Ir(hfac)(CO)2 adsorbed on Ir(211) precovered with 5.5 H per nm², 1.82 nm² cell, hfac: hexafluoroacetylacetonate
functional: rev-vdW-DF2
remark: this method missed its lab check on clean surfaces; an adsorbed state may be short-lived
change in E$_{ads}$ with respect to the pristine surface (positive = less strongly bound): 1.31 eV

CH3CH2O adsorbed on Mo(110) precovered with 1.7 C6H6 per nm², 1.75 nm² cell
functional: optB88-vdW//rev-vdW-DF2
remark: the same calculation in rev-vdW-DF2 missed its lab check on clean surfaces; the clean surface's cell may differ in width
change in E$_{ads}$ with respect to the pristine surface (positive = less strongly bound): 0.11 eV